Relaxed structures from a DFT study of one In atom on free-standing pristine monolayer 1H-MoS2, at 4% biaxial tension

They can include metastable forms and reference structures, such as a clean host or a free molecule. Learned potentials proposed many of the starting structures, and made any amorphous part.

A slab (InMo27S54, net moment 1 μB), relaxed in r2SCAN+rVV10:
82
Lattice="14.8468 8.5718 0 -14.8468 8.5718 0 0 0 17" pbc="T T F"
S -1.652 0.955 5.944
S 1.657 0.958 5.921
S -6.604 3.812 5.912
S -3.306 3.805 5.917
S 0.006 3.807 5.918
S 3.303 3.813 5.913
S 6.603 3.812 5.911
S -11.548 6.675 5.915
S -8.249 6.668 5.906
S -4.951 6.665 5.906
S -1.651 6.659 5.909
S 1.65 6.665 5.907
S 4.949 6.67 5.907
S 8.245 6.675 5.917
S 11.544 6.665 5.942
S -9.894 9.529 5.911
S -6.599 9.524 5.907
S -3.3 9.516 5.909
S -0.002 9.519 5.908
S 3.296 9.525 5.904
S 6.593 9.528 5.91
S 9.89 9.53 5.921
S -4.945 12.378 5.914
S -1.654 12.372 5.917
S 1.643 12.378 5.913
S 4.944 12.386 5.908
S 0 15.24 5.94
Mo 0.02 1.914 7.442
Mo 3.31 1.913 7.434
Mo -8.252 4.766 7.424
Mo -4.955 4.765 7.428
Mo -1.653 4.758 7.43
Mo 1.654 4.768 7.428
Mo 4.953 4.768 7.426
Mo 8.251 4.762 7.429
Mo -13.179 7.634 7.439
Mo -9.892 7.623 7.427
Mo -6.598 7.619 7.422
Mo -3.302 7.613 7.423
Mo 0 7.615 7.424
Mo 3.298 7.621 7.422
Mo 6.59 7.624 7.428
Mo 9.878 7.634 7.441
Mo -8.244 10.478 7.425
Mo -4.951 10.469 7.426
Mo -1.651 10.463 7.429
Mo 1.649 10.47 7.424
Mo 4.943 10.479 7.423
Mo 8.236 10.483 7.433
Mo 11.524 10.486 7.442
Mo -3.299 13.31 7.439
Mo -0.006 13.312 7.437
Mo 3.297 13.336 7.427
Mo 13.196 7.618 7.451
S -6.609 3.819 8.944
S -3.31 3.82 8.948
S 0.008 3.822 8.947
S 3.307 3.82 8.944
S 6.601 3.811 8.941
S -11.534 6.669 8.945
S -8.245 6.668 8.94
S -4.952 6.669 8.941
S -1.652 6.664 8.94
S 1.651 6.67 8.94
S 4.945 6.67 8.941
S 8.231 6.67 8.946
S -9.886 9.528 8.944
S -6.6 9.521 8.94
S -3.302 9.511 8.942
S 0.002 9.514 8.941
S 3.297 9.523 8.939
S 6.584 9.529 8.944
S -4.954 12.367 8.946
S 1.653 12.368 8.943
S 4.946 12.384 8.939
S -1.652 0.981 8.952
S 1.67 0.963 8.956
S 11.521 6.651 8.951
S 9.875 9.537 8.957
S -1.652 12.357 8.953
S 0.025 15.225 8.95
In -1.651 16.188 11.096

A slab (InMo27S54, net moment 1 μB), relaxed in r2SCAN+rVV10:
82
Lattice="14.8468 8.5718 0 -14.8468 8.5718 0 0 0 17" pbc="T T F"
S 1.657 0.956 5.908
S -3.311 3.811 5.895
S -0.001 3.806 5.896
S 3.31 3.81 5.895
S 6.605 3.812 5.892
S -8.252 6.669 5.891
S -4.954 6.665 5.89
S -1.652 6.659 5.892
S 1.65 6.658 5.892
S 4.952 6.664 5.889
S 8.25 6.668 5.89
S -9.889 9.527 5.894
S -6.595 9.524 5.89
S -3.301 9.516 5.89
S -0.001 9.509 5.891
S 3.299 9.515 5.889
S 6.593 9.524 5.889
S 9.888 9.527 5.893
S 13.188 9.528 5.908
S -4.944 12.377 5.892
S -1.647 12.366 5.892
S 1.646 12.366 5.892
S 4.942 12.378 5.891
S 8.24 12.384 5.891
S -3.302 15.235 5.896
S -0.001 15.223 5.909
S 3.301 15.235 5.897
Mo -0.001 1.914 7.414
Mo -4.959 4.765 7.409
Mo -1.655 4.758 7.411
Mo 1.653 4.758 7.411
Mo 4.957 4.765 7.409
Mo -9.894 7.62 7.41
Mo -6.6 7.619 7.407
Mo -3.303 7.613 7.407
Mo -0.001 7.609 7.408
Mo 3.301 7.613 7.406
Mo 6.599 7.619 7.405
Mo 9.892 7.62 7.409
Mo 13.186 7.612 7.413
Mo -11.525 10.486 7.414
Mo -8.239 10.479 7.409
Mo -4.947 10.472 7.406
Mo -1.651 10.462 7.409
Mo 1.65 10.461 7.408
Mo 4.945 10.472 7.405
Mo 8.238 10.479 7.408
Mo 11.523 10.486 7.413
Mo -6.593 13.335 7.407
Mo -3.295 13.324 7.409
Mo -0.001 13.301 7.413
Mo 3.293 13.324 7.409
Mo 6.592 13.335 7.407
Mo 1.659 16.183 7.413
S 1.659 0.956 8.921
S -3.316 3.818 8.926
S -0.001 3.814 8.93
S 3.314 3.818 8.926
S 6.607 3.813 8.924
S -8.249 6.667 8.924
S -4.955 6.667 8.924
S -1.653 6.662 8.924
S 1.651 6.662 8.923
S 4.953 6.667 8.923
S 8.247 6.667 8.923
S -9.88 9.526 8.926
S -6.592 9.523 8.923
S -3.303 9.515 8.923
S -0.001 9.508 8.924
S 3.301 9.514 8.922
S 6.591 9.523 8.922
S 9.878 9.526 8.925
S 13.186 9.528 8.921
S -4.946 12.375 8.922
S -1.652 12.359 8.926
S 1.651 12.359 8.926
S 4.944 12.375 8.921
S 8.238 12.385 8.924
S -3.309 15.232 8.926
S -0.001 15.221 8.918
S 3.307 15.231 8.926
In -0.001 17.132 11.111

A slab (InMo27S54, net moment 1 μB), relaxed in r2SCAN+rVV10:
82
Lattice="14.8468 8.5718 0 -14.8468 8.5718 0 0 0 17" pbc="T T F"
S 1.626 0.94 5.939
S -3.327 3.803 5.915
S -0.032 3.803 5.919
S 3.28 3.801 5.939
S 6.587 3.807 5.918
S -8.275 6.65 5.913
S -4.976 6.658 5.912
S -1.677 6.659 5.914
S 1.621 6.654 5.917
S 4.935 6.654 5.916
S 8.235 6.66 5.913
S 11.533 6.661 5.913
S -9.917 9.51 5.938
S -6.617 9.521 5.914
S -3.321 9.515 5.909
S -0.024 9.51 5.91
S 3.278 9.505 5.913
S 6.578 9.512 5.91
S 9.877 9.515 5.911
S 13.174 9.52 5.916
S -4.963 12.375 5.912
S -1.668 12.37 5.91
S 1.627 12.361 5.913
S 4.926 12.36 5.912
S 8.226 12.369 5.91
S -0.017 15.221 5.917
S 3.278 15.214 5.918
Mo -0.041 1.907 7.438
Mo 3.278 1.893 7.447
Mo -4.976 4.753 7.427
Mo -1.682 4.758 7.435
Mo 1.607 4.757 7.438
Mo 4.95 4.762 7.439
Mo 8.24 4.758 7.433
Mo -9.922 7.583 7.436
Mo -6.624 7.608 7.428
Mo -3.326 7.612 7.427
Mo -0.028 7.612 7.43
Mo 3.28 7.603 7.431
Mo 6.584 7.612 7.43
Mo 9.882 7.613 7.428
Mo 13.179 7.612 7.431
Mo -8.252 10.482 7.436
Mo -4.963 10.469 7.428
Mo -1.671 10.465 7.426
Mo 1.627 10.457 7.428
Mo 4.929 10.459 7.427
Mo 8.227 10.465 7.426
Mo 11.52 10.469 7.43
Mo -3.314 13.325 7.427
Mo -0.022 13.314 7.43
Mo 3.277 13.307 7.433
Mo 6.577 13.315 7.428
Mo 1.632 16.156 7.438
S 1.602 0.927 8.947
S -3.333 3.803 8.946
S 3.279 3.827 8.947
S -8.266 6.642 8.945
S -4.975 6.657 8.942
S -1.681 6.665 8.946
S 1.618 6.665 8.946
S 4.938 6.666 8.948
S 8.238 6.664 8.946
S 11.53 6.659 8.944
S -9.894 9.497 8.946
S -6.606 9.517 8.943
S -3.32 9.516 8.944
S -0.025 9.513 8.945
S 3.279 9.507 8.943
S 6.58 9.515 8.944
S 9.874 9.515 8.945
S 13.164 9.516 8.948
S -4.957 12.374 8.945
S -1.67 12.367 8.944
S 1.625 12.357 8.946
S 4.93 12.356 8.945
S 8.226 12.368 8.943
S -0.025 15.213 8.947
S -0.041 3.808 8.955
S 6.599 3.812 8.953
S 3.279 15.202 8.953
In -11.568 10.463 11.091

A slab (InMo27S54, net moment 1 μB), relaxed in r2SCAN+rVV10:
82
Lattice="14.8468 8.5718 0 -14.8468 8.5718 0 0 0 17" pbc="T T F"
S 3.293 4.14 6.903
S -7.986 6.51 6.909
S -0.529 14.945 6.855
S 1.745 1.274 6.98
S -3.26 3.762 6.98
S 6.543 3.807 6.981
S 0.001 3.915 6.979
S -11.207 6.621 6.961
S -4.879 6.595 6.971
S 8.154 6.647 6.973
S 11.316 6.574 6.967
S -1.651 6.677 6.973
S 1.616 6.801 6.968
S 4.931 6.778 6.971
S -3.39 9.449 6.97
S -9.976 9.502 7.021
S -6.645 9.485 6.981
S -0.056 9.544 6.981
S 6.61 9.536 6.972
S 9.906 9.483 6.979
S 13.224 9.461 7.017
S 3.283 9.582 6.981
S -1.86 12.212 6.957
S -5.073 12.315 6.974
S 5.007 12.348 6.979
S 8.331 12.297 6.969
S 1.601 12.373 7.001
Mo 0.001 2.046 8.501
Mo 3.301 2.421 8.501
Mo -4.894 4.697 8.501
Mo 8.162 4.741 8.501
Mo -1.65 4.791 8.5
Mo 1.643 4.943 8.5
Mo 4.94 4.901 8.5
Mo -9.474 7.398 8.501
Mo -6.499 7.548 8.501
Mo 12.919 7.484 8.501
Mo -3.299 7.574 8.501
Mo 9.778 7.575 8.501
Mo -0.034 7.67 8.5
Mo 3.276 7.707 8.5
Mo 6.568 7.661 8.5
Mo -11.737 8.502 8.501
Mo -5.026 10.417 8.501
Mo -1.778 10.387 8.501
Mo 8.279 10.433 8.501
Mo 11.564 10.433 8.501
Mo -8.273 10.476 8.501
Mo 1.609 10.492 8.501
Mo 4.973 10.479 8.5
Mo -0.265 13.1 8.501
Mo -3.463 13.236 8.501
Mo 6.726 13.249 8.501
Mo 3.367 13.261 8.5
In 1.178 15.454 8.499
S 1.745 1.274 10.02
S -3.26 3.762 10.021
S 6.543 3.808 10.02
S 0.001 3.915 10.022
S -11.208 6.621 10.04
S -4.879 6.595 10.03
S 8.153 6.647 10.028
S 11.316 6.574 10.034
S -1.651 6.677 10.028
S 1.617 6.801 10.033
S 4.931 6.778 10.03
S -3.389 9.448 10.032
S -9.976 9.503 9.98
S -6.645 9.485 10.02
S -0.056 9.544 10.02
S 6.61 9.536 10.029
S 9.906 9.483 10.022
S 13.224 9.461 9.985
S 3.283 9.582 10.02
S -1.86 12.212 10.044
S -5.073 12.315 10.027
S 5.007 12.348 10.022
S 8.331 12.297 10.032
S 1.601 12.373 10
S 3.293 4.14 10.098
S -7.986 6.51 10.092
S -0.528 14.945 10.145

A slab (InMo27S54, net moment 1 μB), relaxed in r2SCAN+rVV10:
82
Lattice="14.8468 8.5718 0 -14.8468 8.5718 0 0 0 17" pbc="T T F"
In -0.001 17.136 5.889
S 1.657 0.956 8.08
S -3.318 3.818 8.075
S -0.003 3.813 8.071
S 3.311 3.818 8.075
S 6.605 3.812 8.077
S -8.251 6.667 8.077
S -4.957 6.666 8.077
S -1.655 6.661 8.078
S 1.649 6.662 8.078
S 4.95 6.666 8.077
S 8.245 6.667 8.076
S 11.536 6.659 8.073
S -9.882 9.525 8.075
S -6.595 9.522 8.078
S -3.305 9.514 8.078
S -0.003 9.507 8.077
S 3.298 9.514 8.078
S 6.588 9.522 8.077
S 9.876 9.526 8.074
S 13.184 9.528 8.079
S -4.948 12.374 8.078
S -1.655 12.358 8.074
S 1.649 12.358 8.074
S 4.942 12.375 8.078
S 8.235 12.384 8.076
S -0.003 15.22 8.081
S 3.304 15.231 8.074
Mo -0.003 1.913 9.587
Mo -4.961 4.765 9.592
Mo -1.657 4.757 9.59
Mo 1.651 4.758 9.59
Mo 4.955 4.765 9.592
Mo 8.251 4.763 9.593
Mo -9.896 7.62 9.591
Mo -6.603 7.618 9.595
Mo -3.305 7.612 9.595
Mo -0.003 7.608 9.594
Mo 3.299 7.612 9.594
Mo 6.596 7.618 9.594
Mo 9.89 7.62 9.589
Mo 13.183 7.611 9.586
Mo -11.527 10.485 9.587
Mo -8.242 10.478 9.592
Mo -4.949 10.471 9.595
Mo -1.654 10.461 9.592
Mo 1.647 10.461 9.592
Mo 4.943 10.471 9.594
Mo 8.235 10.478 9.591
Mo 11.52 10.485 9.586
Mo -3.297 13.324 9.59
Mo -0.003 13.3 9.587
Mo 3.291 13.324 9.591
Mo 6.589 13.334 9.594
Mo 1.657 16.183 9.587
S 1.655 0.955 11.093
S -3.314 3.809 11.106
S -0.003 3.805 11.105
S 3.308 3.81 11.106
S 6.603 3.812 11.109
S -8.255 6.667 11.11
S -4.956 6.664 11.111
S -1.654 6.658 11.109
S 1.648 6.658 11.109
S 4.95 6.664 11.111
S 8.248 6.668 11.109
S 11.542 6.663 11.102
S -9.891 9.526 11.107
S -6.597 9.523 11.111
S -3.303 9.515 11.111
S -0.003 9.509 11.109
S 3.297 9.515 11.111
S 6.591 9.523 11.11
S 9.885 9.526 11.106
S 13.186 9.526 11.092
S -4.946 12.377 11.108
S -1.65 12.366 11.107
S 1.643 12.365 11.108
S 4.94 12.377 11.109
S 8.237 12.383 11.109
S -0.004 15.223 11.091
S 3.298 15.235 11.104
